Simulation summary

Task: estimate the scalar-relativistic r2SCAN result for an isolated pair of neutral Be and Ar atoms (lowest electronic state found).
Answer: energy of the next electron configuration found above the lowest at 1.3 Å separation 0.80 eV, energy of the next electron configuration found above the lowest at 1.4 Å separation 0.71 eV, energy of the next electron configuration found above the lowest at 1.5 Å separation 0.67 eV, energy of the next electron configuration found above the lowest at 1.6 Å separation 0.69 eV and energy of the next electron configuration found above the lowest at 1.8 Å separation 0.83 eV

Task: estimate the scalar-relativistic r2SCAN result for the Ni–Cd pair (neutral atoms, isolated) (best candidate found for the electronic ground state).
Answer: energy of the next electron configuration found above the lowest at 1.2 Å separation 0.35 eV, energy of the next electron configuration found above the lowest at 1.3 Å separation 0.77 eV, energy of the next electron configuration found above the lowest at 1.4 Å separation 0.59 eV, energy of the next electron configuration found above the lowest at 1.5 Å separation 0.49 eV, energy of the next electron configuration found above the lowest at 1.6 Å separation 0.39 eV and energy of the next electron configuration found above the lowest at 1.8 Å separation 0.05 eV

Task: estimate the scalar-relativistic r2SCAN result for the Sr–Pb pair (neutral atoms, isolated) (best candidate found for the electronic ground state).
Answer: energy of the next electron configuration found above the lowest at 2.6 Å separation 0.41 eV and energy of the next electron configuration found above the lowest at 2.8 Å separation 0.43 eV

Task: estimate the scalar-relativistic r2SCAN result for the Cl–Ti pair (neutral atoms, isolated) (best candidate found for the electronic ground state).
Answer: energy of the next electron configuration found above the lowest at 1.6 Å separation 0.31 eV, energy of the next electron configuration found above the lowest at 1.8 Å separation 0.01 eV and energy of the next electron configuration found above the lowest at 2 Å separation 0.01 eV

Task: estimate the scalar-relativistic r2SCAN result for the Y–W pair (neutral atoms, isolated) (best candidate found for the electronic ground state).
Answer: energy of the next electron configuration found above the lowest at 0.35 Å separation 0.28 eV, energy of the next electron configuration found above the lowest at 0.4 Å separation 0.18 eV, energy of the next electron configuration found above the lowest at 0.9 Å separation 0.84 eV, energy of the next electron configuration found above the lowest at 1.2 Å separation 0.54 eV, energy of the next electron configuration found above the lowest at 1.3 Å separation 0.33 eV and energy of the next electron configuration found above the lowest at 1.4 Å separation 0.94 eV

Task: estimate the scalar-relativistic r2SCAN result for an isolated pair of neutral V and Ir atoms (lowest electronic state found).
Answer: energy of the next electron configuration found above the lowest at 1.8 Å separation 0.03 eV

Task: estimate the scalar-relativistic r2SCAN result for the K–Ge pair (neutral atoms, isolated) (best candidate found for the electronic ground state).
Answer: energy of the next electron configuration found above the lowest at 0.25 Å separation 0.95 eV, energy of the next electron configuration found above the lowest at 0.3 Å separation 0.05 eV, energy of the next electron configuration found above the lowest at 0.4 Å separation 0.36 eV, energy of the next electron configuration found above the lowest at 0.45 Å separation 0.49 eV, energy of the next electron configuration found above the lowest at 0.5 Å separation 0.30 eV and energy of the next electron configuration found above the lowest at 0.8 Å separation 0.55 eV

Task: estimate the scalar-relativistic r2SCAN result for an isolated pair of neutral Cd and Re atoms (lowest electronic state found).
Answer: energy of the next electron configuration found above the lowest at 0.4 Å separation 0.52 eV, energy of the next electron configuration found above the lowest at 0.45 Å separation 0.35 eV, energy of the next electron configuration found above the lowest at 0.5 Å separation 0.57 eV, energy of the next electron configuration found above the lowest at 0.6 Å separation 0.32 eV, energy of the next electron configuration found above the lowest at 0.7 Å separation 0.03 eV and energy of the next electron configuration found above the lowest at 0.8 Å separation 0.23 eV